formula  symmetry  system  method  remark  result
amorphous InGaZnO$_{4}$ quenched at 270 K/ps  -  O atom (bonded to 1 In and 2 Ga; to 1 In, 1 Ga and 1 Zn without the defect; 2.31 Å from the defect) at an O vacancy holding one H (charge -1; as H on metal; the missing O was bonded to 2 In and 2 Ga; nearest metals Ga at 2.1 Å, In at 2.4 Å, Ga at 2.4 Å, In at 2.8 Å and In at 3.2 Å)  HSE06 on r2SCAN geometries  such values missed their lab check; a learned potential made the glass; it may ionize in a larger cell; metals trap two of the electrons, and in HSE06 such forms are almost never as stable as charge +1; includes a lasting rearrangement of the glass  ¹⁷O quadrupole coupling constant (C_Q) 5.53 MHz
hydroxylated α-cristobalite SiO$_{2}$(101) with 4.9 single silanols per nm²  -  reaction O-SiMe3* + SiCl4 → O-SiCl3* + SiMe3Cl (inhibitor's displacement; following O-H* + SiMe3(NMe2) → O-SiMe3* + HNMe2; the grafted Si is bonded to one O of the surface), A = 1.63 nm² per surface cell  HSE06-D3(BJ)//r2SCAN+rVV10  not checked against measurements  adsorption energy before reaction, E(adsorbed) − E(separated) -0.53 eV; reaction energy from separated reactants to separated products -0.21 eV; E$_{rxn}$ with the gaseous product still adsorbed, relative to the separated reactants -0.73 eV; desorption energy E$_{des}$ (gaseous product) 0.53 eV
GaN  P63mc  Ti on Ga's site at the threading edge (a-type) dislocation, Burgers vector 1/3⟨11-20⟩, line along [0001], glide plane (1-100), core structure: 5/7 ring, one defect per 10.4 Å of line  r²SCAN  -  distance between Ti and its closest neighboring atom at the core, charge +1 1.78 Å; Löwdin charge on Ti at the dislocation core in charge state +1 1.28 e; separation between the most favourable binding site and the centre of the dislocation core in charge state +1 2.7 Å; excess Voronoi volume of its most stable site in the clean dislocation core, for charge state +1 4.9 %
surface reaction TiI₄* + AlCl₂* → AlCl₂I* + TiI₃* on the Al-terminated γ-TiAl(110) surface  -  -  harmonic transition-state theory on r2SCAN+rVV10//rev-vdW-DF2  the same calculation in rev-vdW-DF2 missed its lab check on barriers; the energy of spin polarization is rev-vdW-DF2's; DFT didn't follow the whole path; the slab's lower magnetic state isn't used  log10(k$_{rev}$/s⁻¹) at 300 °C, per site at unit coverages -2.2
a-HfO$_{2}$ with a surface OH coverage of 6.7 per nm²  -  reaction O-H* + MoCl5 → O-MoCl4* + HCl at a full inhibitor layer of butanethiol (bound by BuSH + OH* → C4H9S* + H2O; 3.3 per nm²), in-plane cell area 1.19 nm², pressure of the gas 10 Pa  transition-state theory on rev-vdW-DF2//r2SCAN+rVV10  not checked against measurements; from a constrained structure, not a true saddle; one patch of a glass that a learned potential made; the products lie above the transition state; with estimated vibrations  log10 of the forward rate constant from the adsorbed state (s⁻¹) at 400 °C 1.4
4H-silicon carbide  P6$_{3}$mc, no. 186  H$_\text{i}$–P$_\text{Si}$ complex, 4H polytype, charge 0, Cs symmetry, atom: the defect's H, with 1 P and 2 Si as neighbours  r²SCAN  -  largest principal self-force constant with all other atoms frozen 9.03 eV/Å²; on-site force constant along the intermediate principal axis (all other atoms fixed) 7.94 eV/Å²; on-site force constant along the softest direction (all other atoms fixed) 6.83 eV/Å²; harmonic zero-point energy difference (H minus D) 79 meV
O guest atoms at the symmetric (11-22)[1-100] tilt boundary of hcp Ru  -  interstitial, 4.23 solute atoms/nm²  PBEsol + Landauer transport  the same calculation in r2SCAN missed its lab check on pure metals' clean boundaries; may not be converged  solute-induced increase in specific grain boundary resistance 0.232 fΩ m²; RA 0.625 fΩ m²; mean electron reflectance 51.0 %; Landauer conductance per unit area 0.8167 ×10¹⁵ S/m²
corundum (alumina)  -  H$_\text{i}$–Ga$_\text{Al}$ complex, charge -1, C3 symmetry, local vibrational mode: the highest of 2, mainly a stretch of Ga-H  r²SCAN  rough, as the stretch pulls hard on its neighbours  vibrational frequency in the harmonic approximation 2197 cm^-1; harmonic frequency with the defect's H replaced by D 1570 cm^-1
thermal (plasma-free) ALD of Mo on Mo(110), MoCl$_{5}$ + NH$_{3}$ chemistry  -  doses: 10 Pa for 2 s then 100 Pa for 10 s, with 5 s purges  a mean-field microkinetic model on r2SCAN+rVV10//rev-vdW-DF2 (worse than guessing on published processes)  this model missed its lab check; no growth of Mo, with solid MoN favoured; that may be false, as this functional puts deposition too far uphill  net Mo deposition per ALD cycle at 400 °C 0.00 atoms/nm²
the reaction CuCl* + Zn* → ZnCl* + Cu* on Cu(111)  -  -  harmonic transition-state theory on r2SCAN+rVV10//rev-vdW-DF2  the same calculation in rev-vdW-DF2 missed its lab check on barriers; the saddle is only one stage's, and another may be higher; a lower minimum lies just before the saddle; DFT didn't follow the whole path  log₁₀(k$_{1}$/s⁻¹), forward step, per site with θ = 1 for each adsorbed reactant, T = 200 °C 13.0; log₁₀(k$_{1}$/s⁻¹), forward step, per site with θ = 1 for each adsorbed reactant, T = 300 °C 13.0; log₁₀(k$_{1}$/s⁻¹), forward step, per site with θ = 1 for each adsorbed reactant, T = 400 °C 12.9
Sb_4 supported on CH$_{3}$-passivated Si(111), every top-layer Si atom capped by a single CH$_{3}$  -  most stable structure that is 3D or stands on the surface  r2SCAN+rVV10  -  closest Sb···Sb contact within the cluster 2.82 Å; shortest bond length to surface H 3.34 Å; net Bader charge of the cluster 0.04 e; cluster net spin magnetic moment from Hirshfeld analysis 0.0 Bohr magnetons; adhesion energy from a single-point free-cluster reference at the supported geometry (positive if bound) 0.41 eV
cyclo-[CH$_{2}$CH$_{2}$CH$_{2}$CH$_{2}$CH$_{2}$] on Si-terminated CoSi$_{2}$(111)  -  -  r2SCAN+rVV10//rev-vdW-DF2  the same calculation in rev-vdW-DF2 missed its lab check  adsorption energy, with more negative values meaning stronger binding -0.41 eV; formation energy w.r.t. CH$_{4}$(g) + H$_{2}$(g) 3.52 eV
amorphous In-Ga-Zn-O (In:Ga:Zn = 4:2:3)  -  In atom (bonded to 6 O at 2.09 to 2.42 Å), non-defective cell, melt-quench realization 3  LAK on r2SCAN geometries  such values missed their lab check, which had only other elements; a learned potential made the glass  ¹¹⁵In nuclear quadrupole coupling constant (C_Q) 95 MHz
polar orthorhombic (Pca21) ZrO2 with Al on 6.25% of the cation sites, compensating vacancies on 1.56% of the O sites and uncompensated vacancies on 1.56% of the O sites  -  stress-free, one quasi-random Zr30Al2O62 cell  r²SCAN  not checked against measurements; uncertain, as one strain is very soft  bulk modulus (Voigt–Reuss–Hill average) 188 GPa; arithmetic mean of the Voigt and Reuss shear moduli 84 GPa
Si vacancy with added 4 H near the interface of SiO2 on the polar faces of 4H-SiC  -  depth 3.2 Å in the 4H-SiC, SiO$_{2}$ on Si-face (0001), interface 1  HSE  one site in one model  net magnetic moment (spin only) in charge state 0 0.00 Bohr magnetons
adsorbed Al(C$_{2}$H$_{5}$)$_{2}$I on Al-terminated θ-CuAl$_{2}$(001)  -  -  optB88-vdW//rev-vdW-DF2  the same calculation in rev-vdW-DF2 missed its lab check on binding energies  Gibbs free energy change on adsorption (harmonic) at 200 °C and 10 Pa -0.27 eV; Gibbs free energy change on adsorption (harmonic) at 300 °C and 10 Pa 0.00 eV; Gibbs free energy change on adsorption (harmonic) at 400 °C and 10 Pa 0.27 eV